DFT results

[r2SCAN meta-GGA] K₅IO₆ in C2/m, #12: 3p orbital population per K atom (occupied states) = 6.0, K 3p-band center vs. VBM (occupied states) = -12.40 eV, 5p orbital population per I atom (occupied states) = 1.5, I 5p-band center vs. VBM (occupied states) = -5.32 eV, 2p orbital population per O atom (occupied states) = 5.1, O 2p-band center vs. VBM (occupied states) = -1.53 eV
[r2SCAN+rVV10] C₁₄H₁₂ClIN₂O₄ in P1̄, #2: calculated band gap Eg = 3.90 eV